{"compound": "YSc5Ir6", "space_group": "Cmmm", "method": "r²SCAN", "bandwidth of hyperbolic dispersion [eV]": 0.00, "average interband contribution to Im(ε) in the 800–2500 nm range": 56}
{"compound": "Nb2V5Mo5", "space_group": "C2/m", "method": "r²SCAN", "volume [Å³/atom]": 15}